First-principles data

monoclinic Ga6P3As2Sb (Cm, #8), (010) plane strained biaxially by -1% / GFN1-xTB (tight binding) / ΔE vs. the undeformed cell 1.908 meV atom⁻¹ / mean in-plane stress (negative in compression) -1.278 GPa
orthorhombic GeSi2 (Imm2, #44), P = 2 GPa / GFN1-xTB (tight binding) / frequency of the lowest Γ-point optical mode (negative values denote imaginary frequencies) 82.59 1/cm